Compound; Symmetry; System; Theory; Result
LuFe2Si2 (1 0 0) surface; I4/mmm; t_film = 5.8 Å; DFT (PBEsol); calculated bandgap 0.0 eV
Ba3Mg2 (1 0 1) surface; P4/mmm; t_film = 8.4 Å; DFT (PBEsol); workfunction 2.6 eV
PdCuIn4; I422; neutral N interstitial (N_i), 24 atoms per supercell; DFT (r2SCAN); maximum host-atom displacement 0.188 angstrom
Co4AgSe8; I-4m2; neutral Se self-interstitial (Se_i), 26 atoms per supercell, pure elements as reference; DFT (r2SCAN); E_f 0.8 eV